DFT results

CaRu(BO3)2 (space group R-3)
functional: HSE06 hybrid DFT
theoretical minimum direct band gap: 2.18 eV